{"formula": "Cs6O2ICl", "sg": "P-6m2", "xc": "DFT (PBE)", "remark": "doubtful: the cell and its end members may not have kept one structure", "ΔE_mix vs. P63/mmc Cs3OI and P63/mmc Cs3OCl [meV per atom]": 4.612}